r2SCAN+SOC run on Sc3Zr2N4 (scandium zirconium nitride) [#166], (10-11) facet, 8.3 Å film finished: density of states within about 0.2 eV of the Fermi level = 0.570 states/eV per atom
hybrid DFT (HSE06) run on LaRuSn intermetallic [#12], (0 0 1) facet, 5.0 Å film (remark: doubtful) finished: calculated smallest direct gap = 0.201 eV